1. In5N4P (11-20) surface (R3m, #160), 3.6 Å thin film: r²SCAN IP 5.51 eV
2. SrS2 (strontium disulfide) (C2/c, #15), P_S, 1 out of 16: HISS computed HOMO-LUMO energy gap ΔE_HL 1.511 eV, M_tot per cell 1 Bohr magnetons, largest single-site spin moment (m_max) 0.312 Bohr magnetons